Calculated properties

Compound  System  Functional  Q$_{Bader}$ of Pt (ground state) [e]  q$_{Bader}$(Pt) with the core hole (hole charge included) [e]
bare (111)-oriented platinum surface  surface Pt atom (bonded to 9 Pt, and to O of the adsorbate; level with the adsorbate-free surface's top heavy atom) beside intact adsorbed iPrOH, surface coverage 0.94 nm⁻²  r²SCAN on r²SCAN+rVV10 geometries  0.11  0.13